DFT results

Calculations on SrCaCo (C2/m) with r2SCAN+rVV10 yield a logarithmic derivative of the magnetic moment with respect to volume of 0.37 and a B of 17.1 GPa.

Calculations on distrontium ruthenate (Sr2RuO4) (I4_1/acd) with r2SCAN meta-GGA yield a logarithmic derivative of the magnetic moment with respect to volume of 0.07 and a B of 145 GPa.

With r2SCAN meta-GGA, we obtain for ZrTiZnAl (P4mm) a logarithmic derivative of the magnetic moment with respect to volume of 1.05 and a B of 110 GPa.

Calculations on Bi3Mn2O7 (P2_1) with r2SCAN+U yield a logarithmic derivative of the magnetic moment with respect to volume of 0.07 and a B of 45.9 GPa.

Calculations on Nb5VRh2 (P-4m2) with r2SCAN meta-GGA yield a logarithmic derivative of the magnetic moment with respect to volume of 7.88 and a B of 209 GPa.

With r2SCAN meta-GGA, we obtain for NiPt5Cu4 (P4/mmm) a logarithmic derivative of the magnetic moment with respect to volume of 0.19 and a B of 216 GPa.

Calculations on C15 EuAl2 with r2SCAN meta-GGA yield a logarithmic derivative of the magnetic moment with respect to volume of 0.05 and a B of 60.5 GPa.

Calculations on ZnMn2S4 (Fd-3m) with r2SCAN meta-GGA yield a logarithmic derivative of the magnetic moment with respect to volume of 0.49 and a B of 83.3 GPa.

With r2SCAN meta-GGA, we obtain for MoPd7 (I4/mmm) a logarithmic derivative of the magnetic moment with respect to volume of 4.97 and a B of 198 GPa.

Calculations on La2FeAgC (P4/mmm) with r2SCAN meta-GGA yield a logarithmic derivative of the magnetic moment with respect to volume of 1.04 and a B of 78.1 GPa.

Calculations on Fe15Ni (Pm-3m) with r2SCAN meta-GGA yield a logarithmic derivative of the magnetic moment with respect to volume of 0.37 and a B of 199 GPa.

With r2SCAN meta-GGA, we obtain for SrTiRuO6 (P2) a logarithmic derivative of the magnetic moment with respect to volume of 0.15 and a B of 88.8 GPa.